Calculated properties

1. reaction Co(CO)3(NO)(g) + 4 SiH3Cl(g) → CoSi2(s) + 2 SiCl2(g) + 3 CO(g) + 6 H2(g) + NO(g): r2SCAN+rVV10//rev-vdW-DF2 (remark: this method missed its lab check, putting depositions too far uphill) electronic reaction energy 5.32 eV, reaction free energy with each gas at 1 bar (200 °C) 0.71 eV, reaction free energy with each gas at 1 bar (300 °C) -0.15 eV, reaction free energy with each gas at 1 bar (400 °C) -1.01 eV
2. TiN(001)/m-HfO₂(010)/TiN(001) stack, O atom (bonded to 3 Hf at 2.10 to 2.45 Å and 1 La at 2.29 Å; bonded to the added La; 3.2 Å into the monoclinic HfO2(010) from the electrode's outer plane) at La on Ti's site (1.0 Å outside the electrode's outer plane) in a stack: r2SCAN ΔSCF (remark: atoms' shifts narrowly missed their lab check; one small model of the interface; the stack has a lower, rebuilt form; includes a wider rearrangement of the stack; the shift's zero is unsure by a few tenths of an eV) core-level O 1s binding-energy shift (relative to the mean line 3 to 5.5 Å from the metal in the monoclinic HfO2(010) without the defect) -0.53 eV